Calculated properties

At the PBEsol+SOC level, NiAs-type vanadium(II) sulfide shows a density of states within about 0.2 eV of the Fermi energy of 0.773 states/eV per atom. According to TPSS, Nb4AuSiC2 (P-6m2) has a density of states within about 0.2 eV of the Fermi energy of 0.544 states/eV per atom. At the DFT (PBEsol) level, W3Mo2Ru (P4/mmm) shows a density of states within about 0.2 eV of the Fermi energy of 0.920 states/eV per atom, a VRH shear modulus G of 112.6 GPa, an isotropic Young's modulus in the Voigt–Reuss–Hill (VRH) scheme of 301.0 GPa, an elastic constant C11 of 434.8 GPa, an elastic constant C12 of 248.8 GPa and an elastic constant C13 of 239.9 GPa. At the rSCAN level, V2CGe (R3m) shows a density of states within about 0.2 eV of the Fermi energy of 0.645 states/eV per atom, a ⟨vF⟩ of 2.942 10⁵ m/s and a total-energy difference E − E_P63/mmc of 35.56 meV atom⁻¹.